HISS predicts that PdAuSb2 [P-3m1] has a calculated electronic band gap of 0.0 eV. PBEsol predicts that Sr6Cu2AuBi3 [Immm, #71] (on the lattice of Ca6Cu2AuBi3) has a calculated electronic band gap of 0.0 eV. PBEsol predicts that Al3P2As [Imm2, #44] (+1.5% biaxial strain in the (100) plane) has a calculated electronic band gap of 1.2 eV. LDA predicts that MgCdZn3S5 [R3m, #160] has a calculated electronic band gap of 1.5 eV.